Q: What does r²SCAN give for vacancy-mediated migration of Hf in NTi2 (P42/mnm) (substituting for Ti, as a complex with a vacant Ti site)?
A: The transition-state hafnium magnetic moment is 0 μ_B, the transition-state relaxation volume is 2.9 Å³ and the d_min(Hf-N) at the TS is 2.10 angstrom.